Compound & Space group & Case & Method & Remark & Theoretical bandgap [eV] & measured \\
\hline
(10-10) Zr6Ga2Al surface & P-62m, #189 & d_slab = 6.5 Å & HSEsol & - & 0.00 & - \\
SrSeO4 & P21/c & (001) surface, 6.9 Å film & DFT (PBEsol) & - & 3.76 & - \\
(001) Zr5Ni2 surface & C2/c, #15 & d_slab = 9.3 Å & hybrid DFT (HSE06) & - & 0.00 & - \\
Y2Cu8AlGa3 & P-4m2 & - & DFT (r2SCAN) & - & 0.00 & - \\
Zr6C2O & Pnnm, #58 & - & DFT-LDA & - & 0.00 & - \\
Hf2IrRhAs2 & P-4m2 & - & optB88-vdW & - & 0.00 & - \\
Al3GaAs3Sb & Cm, #8 & - & hybrid DFT (HSE06) & - & 1.19 & - \\
TiV3Pd8 & C2/m, #12 & - & HISS & - & 0.00 & - \\
(11-20) CoNiAl6 surface & R3m, #160 & d_slab = 5.5 Å & DFT (PBEsol) & - & 0.00 & - \\
LaAuSn & F-43m & - & r²SCAN+D3(BJ) & - & 0.28 & - \\
(001) In2O3 surface & C2/m, #12 & d_slab = 19.8 Å & DFT (PBEsol) & - & 0.74 & bulk In2O3 (cubic, Ia-3): band gap 2.6 eV (indirect, forbidden) \\
Mn4Al3 & - & (001) film, about 10 Å thick ({100} on the underlying cubic axes) & HISS & - & 0.00 & - \\
InGaSTe & P-3m1 & sheet, 2 layers & rVV10 & doubtful: the gap is so narrow that the bands may be crossed or inverted & 0.09 & - \\
(11-20) Ca4Ag2InGa surface & R-3m, #166 & d_slab = 7.8 Å & hybrid DFT (HSE06) & - & 0.00 & - \\
Ag4Al & I4/m, #87 & - & hybrid DFT (HSE06) & - & 0.00 & - \\
(010) InGa2As2Sb surface & Cm, #8 & d_slab = 8.4 Å & optPBE-vdW & - & 0.95 & - \\